Calculations on CuAg5 (space group Pmmm) with EAM (force field) (remark: without LO-TO splitting) yield a highest Γ-point phonon frequency of 183 cm⁻¹.

Calculations on ZrRu2Ge (space group Fm-3m) with DFT (LDA) yield an atomic volume of 14.7 A^3/atom.

With SevenNet-0+D3(BJ) (machine-learned potential), we obtain for GaInS2Se (space group Cmc2_1) an atomic volume of 23.2 A^3/atom.

With DFT-r2SCAN, we obtain for GaLa2Te (space group R-3m) an atomic volume of 33.0 A^3/atom.